Hg3S2Se (Cm); MACE-MPA-0 (machine-learned potential); bulk elastic modulus: 45 GPa
Nb5P6 (P63/mcm); DFT (PBEsol); volume per atom: 16.4 Å3/atom
ordered Mo0.5W0.5 (P4/mmm); DFT (PBE); ρ0 × λ (∥ c): 5.623 10⁻¹⁶ Ω m²
NiAl5 (R-3c); DFT (PBEsol); average DOS within approximately ±0.4 eV of the Fermi level: 0.481 states/eV per atom
Nb2AgCu (P4mm); DFT (LDA); volume per atom: 15.7 Å3/atom
SiSn (P3m1), -1% biaxial strain in the (11-20) plane; DFT (PBEsol); ε⊥ (normal to the (11-20) plane): 0.875 %
Sb2SeTe2, sheet; DFT (PBEsol); theoretical energy band gap: 0.79 eV
ZnHgSSe (P3m1), at 1.5 GPa; DFT (r2SCAN); length of lattice vector a: 4.052 Å; c-axis lattice parameter: 6.697 Å; mass density: 6.575 g/cm³; nearest-neighbor distance averaged over all atoms: 2.405 Å; shortest Hg nearest-neighbour distance: 2.542 Å; d_max from Hg to its first coordination shell: 2.620 Å